First-principles data

scalar-relativistic r²SCAN gives an isolated pair of neutral Sc and Bi atoms (lowest electronic state found, positive if the Bi end is positive) a dipole moment at a separation of 0.3 Å of 2.90 D, a dipole moment at a separation of 0.35 Å of 2.73 D, a dipole moment at a separation of 0.4 Å of -0.83 D, a dipole moment at a separation of 0.45 Å of -1.77 D, a dipole moment at a separation of 0.5 Å of -2.39 D and a dipole moment at a separation of 0.6 Å of -4.04 D.
transition-state theory on optB88-vdW//r²SCAN+rVV10 gives the reaction MoCl5 → MoCl4* + Cl* at a full inhibitor layer of bis(dimethylamino)dimethylsilane (bound by SiMe2(NMe2)2 → SiC6H17N2* + ½ H2; 1.2 per nm²), less one molecule per cell, on clean Pt(111) (1.67 nm² cell, gas at 10 Pa) (remark: not checked against measurements; its electronic state is in doubt; with estimated vibrations) an E_a(from adsorbed state, 400 °C) in the Arrhenius rate law of 0.25 eV, a log10 of the rate constant from the adsorbed state in s⁻¹ at 400 °C of 11.3 and a log10 of the forward rate per site in s⁻¹ at 400 °C, ignoring the reverse reaction of 4.1.